Calculated properties

- a-InGaZnO4 (low density, 5.53 g/cc), Zn atom (neighbours O at 1.88, 2.01, 2.02 and 2.06 Å; nearest metal Ga at 2.81 Å), defect-free, melt-quenched sample 4: r2SCAN meta-GGA (remark: not checked against measurements; a learned potential made the glass) initial-state ΔBE(Zn 1s) vs. the Zn mean in the defect-free film 0.01 eV